Simulation summary

Calculations on a Hg-for-Hf substitution (Hg(Hf)) in baddeleyite-type hafnium(IV) oxide (μ_tot(q = +1) = 1 μB, μ_tot(q = 0) = 0 μB) with HISS + one-dimensional multiphonon theory with HSE06 coupling (remark: the host also self-traps holes; such values missed their lab check badly, and real capture can be far faster) yield a direct multiphonon hole capture cross-section at 300 K, charge state 0 of 2.4e-16 cm².

Calculations on Sc on Ga's site next to a vacancy of N in wurtzite GaN (P63mc) (net spin 0 μB at charge +3 and 1 μB at charge +2, in a metastable form at charge +2) with DD-r²SCAN + one-dimensional multiphonon theory with HSE06 coupling (remark: the pair isn't bound at some charges; one vibration describes it poorly; other routes probably dominate; the repulsion is overstated; such values missed their lab check badly, and real capture can be far faster) yield a direct multiphonon hole capture cross-section at 300 K, charge state +2 of 3.2e-22 cm².